| Crystal | Space group | System | Method | Remark | Result |
|---|---|---|---|---|---|
| YNi2In | R-3m | (11-20) surface, 6.6 Å film | DFT-r2SCAN | - | density of states within about 0.2 eV of the Fermi level 0.712 states/eV per atom |
| Ga$_3$BP$_4$ | #115 | - | optB88-vdW | - | calculated widest gap near the Fermi level 0.733 eV; calculated gap between filled and empty levels 0.733 eV |
| Cu4Mg2SiGeSe8 | Amm2 | - | PET-OMAD-S+D3(BJ) (machine-learned potential) | - | bulk modulus 70 GPa |
| TaNb$_4$Si$_3$(100) slab | #140 | 10.0 Å thick | PET-OMat-S (machine-learned potential) | - | surface energy 2.42 J/m2 |
| In$_5$N$_2$P$_3$ | #8 | P$_\text{i}$ (q = 0), supercell of 30 atoms | PBEsol+D3(BJ) | - | calculated gap between filled and empty levels 0.000 eV |
| CaAg$_2$In | #225 | - | DFT-PBEsol | - | volume 20.8 Å³/atom |
| MnPt$_2$Ni$_9$(0001) slab | #164 | 18.6 Å thick | MACE-MPA-0 (machine-learned potential) | - | surface energy 1.82 J/m2 |
| SrLaSi$_4$ | #119 | Vac$_\text{Sr}$ (q = 0), supercell of 30 atoms | DFT-HSE06 | - | density of states within about 0.4 eV of the Fermi level 0.249 states/eV per atom |
| BaCuSbSe$_3$(010) slab | #11 | 8.2 Å thick | DFT-HSE06 | - | ionization potential 4.67 eV |
| TiRu$_6$Al$_5$ | #12 | In$_\text{Al}$ (site 1 of 3), sublattice concentration 1/15 | DFT (LDA) | - | density of states within about 0.4 eV of the Fermi level 0.764 states/eV per atom |
| LaY$_3$O$_6$ | #146 | Vac$_\text{O}$ (q = 0) (site 2 of 2), supercell of 30 atoms | DFT-PBEsol | - | calculated widest gap near the Fermi level 2.603 eV; calculated gap between filled and empty levels 1.094 eV |
| γ-CsPbI3 | Pnma | - | DFT-HSE06 | - | calculated band gap 3.25 eV |
| MgBeGe2P4 | I-4 | - | PET-OMat-S (machine-learned potential) | - | elastic constant C44 53.56 GPa; Poisson's ratio (Hill average) 0.253; longitudinal speed of sound in a polycrystal 6.387 km/s; transverse speed of sound in a polycrystal 3.672 km/s; elastic Debye temperature 446.6 K |
| ScSbSe$_2$Te | - | Te$_\text{Sb}$ (q = 0) (site 3 of 3) in a sheet, supercell of 30 atoms | DFT (LDA) | doubtful | net spin moment of the cell 0.185 μB; largest spin moment on one atom 0.077 μB |
| V$_2$MoWO$_{10}$ | #81 | - | PET-OMat-S (machine-learned potential) | - | transverse speed of sound in a polycrystal 2.203 km/s; elastic Debye temperature 296.7 K |
| Hf$_5$ZrC$_3$N$_3$ | #156 | Ti$_\text{Hf}$ (site 3 of 5), sublattice concentration 1/15 | HSE12s | - | density of states within about 0.4 eV of the Fermi level 0.187 states/eV per atom |
| Ru$_2$Co$_2$NiAl$_5$(010) slab | #38 | 8.1 Å thick | DFT-r2SCAN | - | calculated band gap 0.00 eV |
| Y$_6$SiTe$_3$Se$_2$ | #12 | - | DFT-r2SCAN | - | lattice constant a 7.274 Å; lattice constant b 12.59 Å; lattice constant c 7.457 Å; density 5.667 g/cm³; mean distance to the nearest neighbour 2.887 Å; mean distance from Si to its 6 nearest neighbours 2.787 Å |
| Au$_3$Cu$_{13}$ | #38 | Pd$_\text{Au}$ (next to 2 Au and 10 Cu), sublattice concentration 1/6 | SOGGA | - | density of states within about 0.4 eV of the Fermi level 0.299 states/eV per atom |
| Ba2TlNbO6 | R-3 | - | DFT-PBEsol | - | calculated widest gap near the Fermi level 2.262 eV; calculated gap between filled and empty levels 2.262 eV |
| Al$_2$B$_5$N$_7$ | #160 | C$_\text{N}$ (site 4 of 7), 3.57% C substitution | vdW-DF2 | doubtful | net spin moment of the cell 0.183 μB; largest spin moment on one atom 0.020 μB |
| ScFe$_4$Si$_2$(001) slab | #136 | 9.3 Å thick | DFT-PBEsol | - | calculated band gap 0.00 eV |
| CsRb2YI6 | R3 | neutral Cs-on-Rb antisite (site 2 of 2), 30-atom cell, from the pure elements | DFT-PBEsol | - | formation energy -0.17 eV |
| In$_2$GaAs$_2$Sb | #119 | Cd$_\text{In}$, sublattice concentration 1/10 | r2SCAN+rVV10+SOC | doubtful: it includes the strain energy of another functional's geometry | substitution energy 0.65 eV |